DFT results

compound  case  theory  remark  molecular adsorption energy, E(surface + molecule) − E(surface) − E(molecule) [eV]
amorphous SiO2 with 4.1 OH per nm²  dicarbonyl(cyclopentadienyl)cobalt adsorbed, 1.45 nm² cell  ωB97M-V//r2SCAN+rVV10  not checked against measurements; one patch of a glass that a learned potential made; the slab has a lower form  -1.00
bare Ru(0001)  bis(ethylcyclopentadienyl)ruthenium adsorbed on a full inhibitor layer of hexafluoroacetylacetone (enol) (bound by Hhfac → C5HO2F6* + ½ H2; 2.5 per nm²), less one molecule per cell,, 1.57 nm² cell  rev-vdW-DF2//r2SCAN+rVV10  not checked against measurements  -0.96